compound & system & theory & nearest-neighbour Re–O distance, charge state +2 [angstrom] & Re off-site displacement, q = +2 [angstrom] & nearest-neighbour Re–O distance, charge state +1 [angstrom] & Re off-site displacement, q = +1 [angstrom] & nearest-neighbour Re–O distance, charge state 0 [angstrom] & Re off-site displacement, q = 0 [angstrom] \\
\hline
α-BeO & Re substituting for Be (Re_Be) & DD-RSH-CAM & 1.82 & 0.29 & 1.91 & 0.29 & 1.98 & 0.36 \\